We ran HSE06 hybrid DFT on AuRh7 in Fm-3m (+2.4% uniaxial strain along [110], other dimensions held) and found that its near-Fermi-level density of states (DOS, window half-width ≈ 0.2 eV) is 1.081 states/eV per atom, its E_strained − E_unstrained is 9.728 meV per atom and its σ_uniaxial (tensile > 0) is 8.893 GPa.
When rhombohedral MoFe3Nb2 in R-3m, no. 166 is calculated with OFR2, the near-Fermi-level density of states (DOS, window half-width ≈ 0.2 eV) is 1.317 states/eV per atom.
When monoclinic GaPt4Y4 in C2/m, no. 12 is calculated with MS-PBEl, the near-Fermi-level density of states (DOS, window half-width ≈ 0.2 eV) is 0.638 states/eV per atom.
When trigonal Pd2ZrBaSb2 in P-3m1, no. 164 (+3% biaxial strain parallel to (0001)) is calculated with MS-PBEl, the near-Fermi-level density of states (DOS, window half-width ≈ 0.2 eV) is 0.603 states/eV per atom, the E_strained − E_unstrained is 23.04 meV per atom and the ⟨σ∥⟩ (tension positive) is 4.496 GPa.
When monoclinic Mn2V6Hf in C2/m, no. 12 is calculated with DFT (PBEsol), the near-Fermi-level density of states (DOS, window half-width ≈ 0.2 eV) is 1.066 states/eV per atom, the polycrystalline shear modulus in the Voigt-Reuss-Hill approximation is 53.54 GPa, the isotropic Young's modulus in the Voigt–Reuss–Hill (VRH) scheme is 147.5 GPa, the VRH Poisson's ratio is 0.378, the vL (polycrystal) is 5.705 km/s and the transverse elastic wave velocity in the polycrystal is 2.529 km/s.
We ran DFT (PBEsol) on tetragonal Bi2O2Te in I4/mmm, no. 139 and found that its near-Fermi-level density of states (DOS, window half-width ≈ 0.2 eV) is 0.058 states/eV per atom.
When rhombohedral ZnRu4Mn3 in R-3m, no. 166 is calculated with r2SCAN meta-GGA (remark: doubtful), the near-Fermi-level density of states (DOS, window half-width ≈ 0.2 eV) is 0.697 states/eV per atom, the spin polarization near EF is 18.82 % and the maximum site-projected spin moment is 3.487 μB.
We ran DFT (PBEsol) on orthorhombic Ni2PtIrSi5 in Imm2, no. 44 and found that its near-Fermi-level density of states (DOS, window half-width ≈ 0.2 eV) is 0.364 states/eV per atom.
When trigonal Pd2PtFe in P3m1, no. 156 is calculated with v2-sregTM, the near-Fermi-level density of states (DOS, window half-width ≈ 0.2 eV) is 0.850 states/eV per atom, the mean carrier speed at the Fermi energy is 4.029 10⁵ m/s, the spin polarization near EF is -11.31 % and the maximum site-projected spin moment is 3.012 μB.
We ran PBEsol+SOC on cubic Ti7Te in Fm-3m, no. 225 and found that its near-Fermi-level density of states (DOS, window half-width ≈ 0.2 eV) is 1.405 states/eV per atom.
In the lab, Pt3V (phase not stated) shows an ordered moment of 1 μB (for V, 1.7 K, atomically ordered). We ran DFT-LDA on L12 Pt3V and found that its near-Fermi-level density of states (DOS, window half-width ≈ 0.2 eV) is 1.085 states/eV per atom, its spin polarization near EF is 74.73 % and its maximum site-projected spin moment is 1.262 μB.
We ran DFT-LDA on trigonal Al2NiCo2Ru in P3m1, no. 156 and found that its near-Fermi-level density of states (DOS, window half-width ≈ 0.2 eV) is 1.036 states/eV per atom, its spin polarization near EF is 8.58 % and its maximum site-projected spin moment is 0.351 μB.